At the PET-MAD-S 1.6 (machine-learned potential) level, CuCo$_2$GaO$_4$ in C2/m (biaxial ε$_∥$ = +0.8%, (100) plane) shows a volume of 10.2 Å³ per atom.

According to PW91, ordered SrHf$_{0.5}$Zr$_{0.5}$O$_3$ in P4/mmm has a volume of 14.4 Å³ per atom.

At the PBEsol level, MnCoPtNi in Pmmm (+1.5% biaxial strain in the (001) plane) shows a mean Fermi velocity of 2.564 10⁵ m/s, a largest spin moment on one atom of 2.992 μB and an energy relative to the unstrained cell of 3.576 meV/atom.

At the MACE-MPA-0 (machine-learned potential) level, Al$_3$V$_3$N$_8$ in P$\bar{6}$ shows a lowest optical phonon at the zone centre (negative if imaginary) of 89.71 cm⁻¹.

At the HSE06@PBE level, Cs$_4$Au$_6$S$_5$ in P31m (at 2 GPa) shows a computed band gap of 3.05 eV.

According to PBE, Mn$_6$Pt$_5$Cu in Pmmm (biaxial ε$_∥$ = -1.6%, (010) plane) has a lattice constant a of 2.866 Å, a lattice constant b of 7.117 Å, a lattice constant c of 8.625 Å, a density of 12.92 g/cm³, a mean distance to the nearest neighbour of 2.687 Å and a shortest distance from Pt to its first shell of neighbours of 2.674 Å.

According to PBEsol, Zn5S4Te in R3m has a lattice constant a of 3.885 Å, a lattice constant c of 47.71 Å, a density of 4.655 g/cm³ and a mean distance to the nearest neighbour of 2.341 Å.

According to PBE, Nb$_4$CNS$_2$ in P$\bar{3}$m1 has a density of states within about 0.2 eV of the Fermi level of 0.548 states/eV per atom.

At the HSE06 level, fluorite-type SrF$_2$ shows a computed band gap of 8.78 eV.

At the PET-OMAD-S (machine-learned potential) level, LiCu$_2$ in P$\bar{3}$m1 shows a formation energy of 0.02 eV per atom.

At the PBE level, ordered Cs$_{0.5}$Rb$_{0.5}$PbBr$_3$ in P4/mmm shows a volume of 43.4 Å³ per atom.

According to RPBE, IrNiSi2 in P4mm has a computed band gap of 0.00 eV.

At the PET-OMAD-S (machine-learned potential) level, YSc2InN4 in Pmm2 (remark: without LO-TO splitting) shows a highest zone-center phonon frequency of 598 cm⁻¹.

According to SevenNet-l3i5 (machine-learned potential), GeSi$_{11}$ in P3m1 has a volume of 20.7 Å³ per atom.

According to Tersoff (force field), ordered Si$_{0.125}$Ge$_{0.875}$ in P$\bar{4}$3m (biaxial ε$_∥$ = +1%, (110) plane) has an energy relative to the unstrained cell of 2.455 meV/atom and a mean in-plane stress, positive in tension of 1.736 GPa.

At the HSE06@PBE level, Ge$_2$In$_2$O$_5$ in P$\bar{3}$m1 shows a computed band gap of 1.07 eV.

According to PBEsol, MgGaCH in P4/mmm (fixed MgAlCH cell) has a lowest optical phonon at the zone centre (negative if imaginary) of 149.1 cm⁻¹.

According to PET-OMat-S (machine-learned potential), Sc$_2$InAl$_3$Mg$_3$O$_{12}$ in Cm (biaxial ε$_∥$ = +1%, (001) plane) has an energy relative to the unstrained cell of 1.870 meV/atom and a mean in-plane stress, positive in tension of 2.636 GPa.

According to PBEsol, LaNiInGa in Cmmm has a density of states within about 0.2 eV of the Fermi level of 0.749 states/eV per atom.

According to rigid-ion Morse (force field), TiGeO$_4$ in Cmmm (biaxial ε$_∥$ = -2%, (100) plane) has a volume of 9.6 Å³ per atom.

At the PBE level, In2GaAlP4 in P3m1 shows a computed band gap of 0.67 eV. Experimentally, Al0.25Ga0.25In0.5P (alloy, F-43m) has a band gap of 2.25 eV (disordered alloy, at direct-indirect crossover composition).

According to r2SCAN, KO$_3$Cl in Pnma (under +6.75% shear between [001] and [100]) has a mean distance to the nearest neighbour of 1.748 Å, a shortest distance from Cl to its first shell of neighbours of 1.488 Å and a longest distance from Cl to its first shell of neighbours of 1.490 Å.

According to PBEsol, NaAg$_2$BiTe$_4$ in I$\bar{4}$2m has a density of 5.676 g/cm³, a mean distance to the nearest neighbour of 2.790 Å, a lattice constant a of 6.837 Å, a lattice constant c of 11.99 Å and a mean distance from the Bi site to its 4 nearest neighbours of 2.884 Å.

According to PBE, ferroelectric LiNbO3 in R3c (started as R3c) (remark: doubtful: it includes the strain energy of another functional's geometry) has a formation energy of -2.54 eV per atom. Measurements on it find a formation enthalpy of -1338 kJ/mol.

At the PBE level, Ge$_2$Sb$_2$Te$_5$ in Cm (uniaxial strain ε = +1% along [001]) shows a volume of 32.4 Å³ per atom.

According to PBEsol, an isolated sheet of ordered Sn$_{0.5}$Ge$_{0.5}$Sb$_2$Se$_4$ (remark: doubtful: the gap is so narrow that the bands may be inverted) has a mean electron effective mass of 0.11 electron masses.

At the MACE-MPA-0 (machine-learned potential) level, Pd$_2$GeSi$_2$ in I4/mmm (remark: doubtful: it relaxed to a cell whose proportions differ from the given one's by over 8%) shows an elastic constant C44 of 17.50 GPa.

According to MACE-MPA-0 (machine-learned potential), Hf$_2$Ta$_3$MoC$_6$ in Cm has a bulk modulus of 337 GPa.

According to PET-OMAD-S (machine-learned potential), Zr$_4$AlCd in P$\bar{6}$m2 has a bulk modulus of 97 GPa.

According to PBEsol, HfMoN2 in P-3m1 has a volume of 10.7 Å³ per atom.

According to SevenNet-0 (machine-learned potential), B2 CuPd (biaxial ε$_∥$ = +1%, (001) plane) has an energy relative to the unstrained cell of 0.069 meV/atom and a mean in-plane stress, positive in tension of 0.087 GPa.

According to LDA, Mg$_3$SeTe$_2$ in P3m1 has a formation energy of -0.95 eV per atom.